{"formula": "eta-MgZn₂", "sg": "P6₃/mmc", "case": "after r2SCAN structural relaxation", "xc": "HSE06 + Boltzmann transport with a constant mean free path", "remark": "not checked against measurements", "three-axis-averaged transverse orbital Δρ/ρ(0) at Bℓ = 100 T nm (ℓ the mean free path) [%]": 4.4, "three-axis-averaged transverse orbital Δρ/ρ(0) at Bℓ = 1000 T nm (ℓ the mean free path) [%]": 110, "longitudinal orbital magnetoresistance Δρ/ρ at Bℓ = 100 T nm, averaged over three axes [%]": 1.8, "longitudinal orbital magnetoresistance Δρ/ρ at Bℓ = 1000 T nm, averaged over three axes [%]": 27}
{"formula": "Pd₅InAs", "sg": "P4/mmm", "case": "after r2SCAN structural relaxation", "xc": "r²SCAN + Boltzmann transport with a constant mean free path", "remark": "not checked against measurements", "three-axis-averaged transverse orbital Δρ/ρ(0) at Bℓ = 100 T nm (ℓ the mean free path) [%]": 1.4, "three-axis-averaged transverse orbital Δρ/ρ(0) at Bℓ = 1000 T nm (ℓ the mean free path) [%]": 42, "longitudinal orbital magnetoresistance Δρ/ρ at Bℓ = 100 T nm, averaged over three axes [%]": 0.28, "longitudinal orbital magnetoresistance Δρ/ρ at Bℓ = 1000 T nm, averaged over three axes [%]": 10}
{"formula": "LaNi₂Sn₂", "sg": "I4/mmm", "case": "after r2SCAN structural relaxation", "xc": "LAK + Boltzmann transport with a constant mean free path", "remark": "not checked against measurements", "three-axis-averaged transverse orbital Δρ/ρ(0) at Bℓ = 100 T nm (ℓ the mean free path) [%]": 0.95, "three-axis-averaged transverse orbital Δρ/ρ(0) at Bℓ = 1000 T nm (ℓ the mean free path) [%]": 21, "longitudinal orbital magnetoresistance Δρ/ρ at Bℓ = 100 T nm, averaged over three axes [%]": 0.36, "longitudinal orbital magnetoresistance Δρ/ρ at Bℓ = 1000 T nm, averaged over three axes [%]": 8.6}
{"formula": "CaNiGeH", "sg": "P4/nmm", "case": "after r2SCAN structural relaxation", "xc": "r²SCAN with spin–orbit coupling + Boltzmann transport with a constant mean free path", "remark": "not checked against measurements", "three-axis-averaged transverse orbital Δρ/ρ(0) at Bℓ = 100 T nm (ℓ the mean free path) [%]": 1.1, "three-axis-averaged transverse orbital Δρ/ρ(0) at Bℓ = 1000 T nm (ℓ the mean free path) [%]": 47, "longitudinal orbital magnetoresistance Δρ/ρ at Bℓ = 100 T nm, averaged over three axes [%]": 0.090, "longitudinal orbital magnetoresistance Δρ/ρ at Bℓ = 1000 T nm, averaged over three axes [%]": 1.8}